HfTiCu in P4/mmm / PBEsol (remark: without LO-TO splitting) / top zone-centre optical mode: 259 cm-1
Pt$_3$AuSb$_8$ in R$\bar{3}$ / PBEsol (remark: without LO-TO splitting) / top zone-centre optical mode: 188 cm-1
ZrAuAl2 in Cmcm / PET-OMat-S (machine-learned potential) (remark: without LO-TO splitting) / top zone-centre optical mode: 363 cm-1
Pb$_3$TeO$_4$I$_2$ in Amm2 / PBEsol (remark: without LO-TO splitting) / top zone-centre optical mode: 560 cm-1
ZrTiPdIn in P4mm / PBEsol (remark: without LO-TO splitting) / top zone-centre optical mode: 222 cm-1
RuCo$_4$Si$_5$ in P4/mmm / PET-OMat-S (machine-learned potential) (remark: without LO-TO splitting) / top zone-centre optical mode: 432 cm-1
PtNi$_2$Cu$_3$ in Cm / PBEsol (remark: without LO-TO splitting) / top zone-centre optical mode: 276 cm-1
Ba$_2$YO$_3$F in P4/nmm / BLYP (remark: without LO-TO splitting) / top zone-centre optical mode: 536 cm-1
YScAgCu in F$\bar{4}$3m / PBEsol (remark: without LO-TO splitting) / top zone-centre optical mode: 190 cm-1
GaBiO$_4$ in Cmmm / MACE-MPA-0 (machine-learned potential) (remark: without LO-TO splitting) / top zone-centre optical mode: 601 cm-1
CrCo$_5$ in Cm / MEAM (force field) (remark: without LO-TO splitting) / top zone-centre optical mode: 260 cm-1
Sr2Ag2In in C2/c / PET-MAD-S 1.6 (machine-learned potential) (remark: without LO-TO splitting) / top zone-centre optical mode: 130 cm-1
RhSn2 in Fm-3m / PBEsol (remark: without LO-TO splitting) / top zone-centre optical mode: 163 cm-1
Ni$_7$Cu$_2$ in P$\bar{3}$1m / EAM (force field) (remark: without LO-TO splitting) / top zone-centre optical mode: 266 cm-1
Y$_5$Ag in P4/mmm / MACE-MPA-0 (machine-learned potential) (remark: without LO-TO splitting) / top zone-centre optical mode: 126 cm-1
CuNi$_3$Sn$_2$Sb in Cm / r2SCAN (remark: without LO-TO splitting) / top zone-centre optical mode: 257 cm-1
NiIn6Bi2 in P-62m / PET-OMat-S (machine-learned potential) (remark: without LO-TO splitting) / top zone-centre optical mode: 130 cm-1
CaGaAl$_2$ in Pnma / PET-OMAD-S (machine-learned potential) (remark: without LO-TO splitting) / top zone-centre optical mode: 344 cm-1
YCo$_4$Sn$_2$Ge$_4$ in I$\bar{4}$2m / PBEsol (remark: without LO-TO splitting) / top zone-centre optical mode: 328 cm-1
Ba2AgO4 in I4/mmm / PBEsol (remark: without LO-TO splitting) / top zone-centre optical mode: 552 cm-1
BeHgZnTe$_3$ in Imm2 / PET-OMat-S+D3(BJ) (machine-learned potential) (remark: without LO-TO splitting) / top zone-centre optical mode: 453 cm-1
Ga4BAs4Sb in R3m / PBEsol (remark: without LO-TO splitting) / top zone-centre optical mode: 608 cm-1
Fe$_5$Si in Cmmm / PET-OMat-S (machine-learned potential) (remark: without LO-TO splitting) / top zone-centre optical mode: 344 cm-1
Pt$_6$Ni$_5$P in Immm / PBEsol (remark: without LO-TO splitting) / top zone-centre optical mode: 277 cm-1